Simulation summary

[WC] rhombohedral silver tin diselenide [No. 166], neutral interstitial B atom (Bᵢ), 28-atom supercell, referenced to the pure elements (remark: doubtful: it includes the strain energy of another functional's geometry): defect formation energy = 1.82 eV
[PBEsol] rhombohedral sodium indate [No. 166], neutral interstitial Cu atom (Cuᵢ), 28-atom supercell, referenced to the pure elements: defect formation energy = 3.78 eV
[PBE] rock-salt YSb [Fm-3m], neutral Sb interstitial, 32-atom cell, Y-rich (remark: doubtful: it includes the strain energy of another functional's geometry): defect formation energy = 6.81 eV
[PET-OMat-S (machine-learned potential)] trigonal B₃As₂Sb [No. 156], neutral Sb on the As site (Sb_As) (site 1 of 2), 24-atom supercell, referenced to the pure elements: defect formation energy = 0.86 eV
[r2SCAN] hexagonal NbWAlC [No. 187], neutral missing W atom (v_W), 32-atom supercell, referenced to the pure elements: defect formation energy = 1.13 eV
[MACE-MPA-0 (machine-learned potential)] 2H-tantalum(IV) sulfide, neutral missing Ta atom (v_Ta), Ta-rich environment, 24 atoms per supercell (remark: doubtful: it includes the strain energy of another functional's geometry): defect formation energy = 5.37 eV
[vdW-DF-cx] tetragonal ordered Hf₀.₅Zr₀.₅O₂ [No. 88], neutral missing Hf atom (v_Hf), 24-atom supercell, referenced to the pure elements (remark: doubtful: it includes the strain energy of another functional's geometry): defect formation energy = 17.41 eV
[PBE] rhombohedral silver bismuth disulfide [No. 166], neutral missing Ag atom (v_Ag), 28-atom supercell, referenced to the pure elements (remark: doubtful: it includes the strain energy of another functional's geometry): defect formation energy = 0.04 eV
[PBEsol] trigonal In₂GaP₂Sb [No. 156], neutral Sb on the Ga site (Sb_Ga) (next to 1 P and 3 Sb), 36-atom supercell, referenced to the pure elements: defect formation energy = 2.10 eV
[PBEsol] InGaSe2 [P4/mmm], neutral Ga-on-In antisite, 32-atom cell, from the pure elements: defect formation energy = 0.09 eV
[PBEsol] monoclinic K₆Si₂O₇ [No. 14], neutral interstitial H atom (Hᵢ), 30-atom supercell, referenced to the pure elements: defect formation energy = 1.99 eV
[PBEsol] MgZn5O6 [P3m1], neutral Mg-on-Zn antisite (site 1 of 5), 36-atom cell, from the pure elements: defect formation energy = -2.45 eV
[r2SCAN] trigonal ordered Sn₀.₅Ge₀.₅ [No. 156], neutral missing Sn atom (v_Sn) (site 2 of 4), Sn-rich environment, 32 atoms per supercell (remark: doubtful: it includes the strain energy of another functional's geometry): defect formation energy = 3.01 eV
[PBEsol] monoclinic Si₄N₄SeO [No. 8], neutral missing N atom (v_N) (site 2 of 2), 30-atom supercell, referenced to the pure elements (remark: doubtful): defect formation energy = 4.95 eV
[LAK] tetragonal MgAg₃ [No. 139], neutral missing Ag atom (v_Ag) (site 2 of 2), Ag-rich environment, 32 atoms per supercell (remark: doubtful: it includes the strain energy of another functional's geometry): defect formation energy = 0.31 eV
[PET-OMat-S (machine-learned potential)] Ge5Si7 [R3], neutral Ge vacancy (site 2 of 5), 24-atom cell, Si-rich: defect formation energy = 3.33 eV
[RPBE] LiTa₂S₄, neutral missing Ta atom (v_Ta) in a sheet, 28-atom supercell, referenced to the pure elements (remark: doubtful: it includes the strain energy of another functional's geometry): defect formation energy = 4.34 eV
[PET-MAD-S 1.6 (machine-learned potential)] rhombohedral Li₃Ga₂ [No. 166], neutral missing Ga atom (v_Ga), Ga-rich environment, 35 atoms per supercell: defect formation energy = 1.29 eV
[PBE+D3(BJ)] trigonal ordered GaTe₀.₁₂₅Se₀.₈₇₅ [No. 156], neutral missing Ga atom (v_Ga) (site 1 of 8), 48-atom supercell, referenced to the pure elements: defect formation energy = 2.56 eV
[r2SCAN] galena (PbS) [Fm-3m], neutral Pb-on-S antisite, 32-atom cell, S-rich (remark: doubtful: it includes the strain energy of another functional's geometry): defect formation energy = 4.39 eV
[PBEsol] monoclinic Ti₂NbTa₂C₅ [No. 8], neutral Ti on the Ta site (Ti_Ta) (site 1 of 2), 30-atom supercell, referenced to the pure elements (remark: doubtful: it includes the strain energy of another functional's geometry): defect formation energy = -0.43 eV
[PET-OMat-S (machine-learned potential)] rhombohedral BAlP₂ [No. 160], neutral B on the Al site (B_Al), 28-atom supercell, referenced to the pure elements: defect formation energy = 0.19 eV
[PBE+D3(BJ)] rhombohedral InGaAl₂O₆ [No. 146], neutral native Ga interstitial (Gaᵢ), 40-atom supercell, referenced to the pure elements (remark: doubtful: it includes the strain energy of another functional's geometry): defect formation energy = 6.49 eV
[PBE+D3] delafossite copper indium oxide [No. 166], neutral missing O atom (v_O), 28-atom supercell, referenced to the pure elements (remark: doubtful: it includes the strain energy of another functional's geometry): defect formation energy = 3.16 eV